DFT results

OH-terminated α-cristobalite SiO2(101) bearing 4.9 single Si–OH groups per square nanometer, C atom (in a molecule with no bond to the surface; bonded to 3 H and C; one of 3 alike) of intact adsorbed Sb(OEt)3, surface coverage 0.61 nm⁻² by HSE06 ΔSCF on r2SCAN+rVV10 geometries (remark: its lab check passed, but had no case like this; less sure, as electrons probably drifted into a level that the hole pulls down) → C 1s binding energy (referenced to the vacuum level of the adsorbate-free surface, calibrated to one measured line) 290.43 eV
aminated m-HfO2(001) (3.8 μ-NH2 nm⁻², 3.8 μ-OH nm⁻²), C atom (bonded to 2 H, O and C) of intact adsorbed EtOH, surface coverage 0.95 nm⁻² by HSE06 ΔSCF on r2SCAN+rVV10 geometries (remark: its lab check passed, but had no case like this; the surface is metastable, as it has a lower form) → C 1s binding energy (referenced to the vacuum level of the adsorbate-free surface, calibrated to one measured line) 291.85 eV